| compound | space group | case | functional | remark | result |
|---|---|---|---|---|---|
| wurtzite AlN | P63mc | Zn on Al's site next to Zr on Al's site, charge -1, spin 1/2, about Cs symmetry, nucleus: Al with 4 N at 1.87 to 1.88 Å, 2.95 Å from the atom with the most spin, mean of 2 alike | DFT-HSE06 | - | quadrupole coupling eQVzz/h of ²⁷Al 2.60 MHz; field-gradient asymmetry η 0.71; net spin on the atom (in its Voronoi cell) 0.018 electrons; net s spin on the atom (in its PAW sphere) 0.001 electrons; net p spin on the atom (in its PAW sphere) 0.001 electrons; net d spin on the atom (in its PAW sphere) 0.005 electrons |
| alpha-Al2O3 | - | Ta at an interstitial site, charge +2, spin 1/2, about Ci symmetry, nucleus: Al with 6 O at 1.82 to 2.02 Å, 3.71 Å from the atom with the most spin, mean of 4 alike | DD-PBE0 on HSE06 geometries | this charge is never the stable one | quadrupole coupling eQVzz/h of ²⁷Al -3.30 MHz; net spin on the atom (in its Voronoi cell) 0.002 electrons |